Simulation summary

| formula | space group | case | theory | remark | fraction of the adsorbate-free film's ballistic conductance along the same lattice direction |
|---|---|---|---|---|---|
| cobalt | P6_3/mmc, no. 194 | self-supporting film (orientation (0001), thickness 0.79 nm), slab of 4 atomic layers, ordered O adlayer (9.6 atoms/nm²) on the top surface, 300 K, transport along [1-100] | GGA-PBEsol | not checked against measurements; for the clean film: a lower magnetic state may have been missed | 0.866 |
| tantalum phosphide | I4_1md, no. 109 | self-supporting film (orientation (001), thickness 1.14 nm), thickness: 8 atomic layers, termination: asymmetric (Ta on top), top-side adsorbate: ordered F at 9 atoms/nm², temperature: 300 K, transport axis: in-plane <100> with the higher conductance | RPBE on rescaled r2SCAN geometries | not checked against measurements; for the clean film: functionals differ widely on its moments | 0.973 |
| TiSi2 | Fddd | free-standing 1.24 nm thick (111) film, with a the shortest axis and c the longest, 20 atomic layers, both faces Si-terminated and cut 0.28 Å above the next Si layer, with 4.4 F atoms/nm² adsorbed in an ordered layer on the top face, 300 K, current along [10-1] | PBEsol on rescaled r2SCAN geometries | not checked against measurements; for the clean film: partly reconstructed from the ideal cut | 0.948 |
| niobium phosphide | I4_1md, no. 109 | self-supporting film (orientation (112), thickness 1.09 nm), asymmetric slab of 10 atomic layers, ordered O adlayer of 3.4 atoms/nm² on the Nb-terminated top surface, T = 300 K, transport along [11-1] | r²SCAN | not checked against measurements; for the clean film: magnetic here, unlike the bulk, perhaps spuriously; for the clean film: functionals differ widely on its moments | 0.730 |